formula	space group	functional	atomic volume [Å³ per atom]
Hf7TiRu2	P1, No. 1	PBEsol	19
K3NbO2S2	Fmm2, No. 42	rMS-RPBEl	30
Ba3SiGe2O9	R-3m, No. 166	PBEsol	13
Cd2ZnHg3S5Te	P1, No. 1	HSE06	26